Calculated properties

| crystal | space group | method | remark | result |
|---|---|---|---|---|
| Si4TiWZr2 | Pm | SevenNet-0 (machine-learned potential) | - | shear modulus (Hill average) 50.62 GPa; Young's modulus (Hill average) 136.1 GPa |
| HfO6Sr2Ti | Amm2 | GGA-PBEsol | - | shear modulus (Hill average) 84.81 GPa; Young's modulus (Hill average) 214.6 GPa; Poisson's ratio (Hill average) 0.265; longitudinal speed of sound in a polycrystal 6.448 km/s; transverse speed of sound in a polycrystal 3.645 km/s |
| CsCl-type LiPd | Pm-3m | MACE-MPA-0 (machine-learned potential) | - | shear modulus (Hill average) 31.13 GPa; Young's modulus (Hill average) 79.90 GPa; elastic constant C11 84.38 GPa; elastic constant C12 50.02 GPa; elastic constant C44 46.31 GPa; Poisson's ratio (Hill average) 0.283 |
| Al2As3In | Cmc2_1 | PET-OMat-S (machine-learned potential) | - | shear modulus (Hill average) 33.37 GPa; Young's modulus (Hill average) 84.49 GPa; Poisson's ratio (Hill average) 0.266; Vickers hardness (empirical estimate) 5.039 GPa; longitudinal speed of sound in a polycrystal 4.932 km/s; transverse speed of sound in a polycrystal 2.785 km/s |
| rock-salt InN | Fm-3m | GGA-PBEsol | - | shear modulus (Hill average) 104.9 GPa; Young's modulus (Hill average) 263.2 GPa; elastic constant C11 287.8 GPa; elastic constant C12 124.8 GPa; elastic constant C44 124.1 GPa |
| AlInV6 | Pm-3 | SevenNet-l3i5 (machine-learned potential) | - | shear modulus (Hill average) 26.16 GPa; Young's modulus (Hill average) 73.86 GPa; elastic constant C11 160.6 GPa; elastic constant C12 129.2 GPa; elastic constant C44 36.82 GPa; Poisson's ratio (Hill average) 0.412 |
| Hg4SeTe3 | P3m1 | PET-OMAD-S (machine-learned potential) | - | shear modulus (Hill average) 12.08 GPa; Young's modulus (Hill average) 33.08 GPa; elastic constant C11 59.74 GPa; elastic constant C12 40.03 GPa; elastic constant C13 25.75 GPa; elastic constant C33 75.90 GPa |
| AlAsBiGa | Pmm2 | GGA-PBE | doubtful | shear modulus (Hill average) 26.16 GPa; Young's modulus (Hill average) 66.37 GPa; Poisson's ratio (Hill average) 0.269; longitudinal speed of sound in a polycrystal 3.843 km/s; transverse speed of sound in a polycrystal 2.162 km/s; elastic Debye temperature 235.2 K |
| PtPd2NiSi4 | P4mm | MACE-MPA-0 (machine-learned potential) | - | shear modulus (Hill average) 61.63 GPa; Young's modulus (Hill average) 164.7 GPa; elastic constant C11 202.7 GPa; elastic constant C12 146.7 GPa; elastic constant C13 123.5 GPa; elastic constant C33 346.2 GPa |
| CuMnS2 | R-3m | MACE-MPA-0 (machine-learned potential) | - | shear modulus (Hill average) 31.61 GPa; Young's modulus (Hill average) 81.21 GPa; elastic constant C11 80.62 GPa; elastic constant C12 20.96 GPa; elastic constant C13 49.07 GPa; elastic constant C33 274.5 GPa |
| CdGeNSb | P3m1 | PET-OMat-S (machine-learned potential) | - | shear modulus (Hill average) 21.36 GPa; Young's modulus (Hill average) 56.61 GPa; elastic constant C11 99.89 GPa; elastic constant C12 37.18 GPa; elastic constant C13 26.36 GPa; elastic constant C33 107.0 GPa |
| GeO8Si2Sn | Immm | MACE-MPA-0 (machine-learned potential) | - | shear modulus (Hill average) 138.5 GPa; Young's modulus (Hill average) 346.8 GPa; Poisson's ratio (Hill average) 0.252; longitudinal speed of sound in a polycrystal 8.768 km/s; transverse speed of sound in a polycrystal 5.049 km/s; elastic Debye temperature 786.4 K |